The (110) surface of NaAg2Cl3 (I4/mmm) (11.0 Å film) was studied in HSE06, where its mean nearest-neighbor separation equals 2.766 Å, its slab thickness d between the centres of the outermost atoms equals 8.553 Å and its smallest interatomic separation equals 2.740 Å.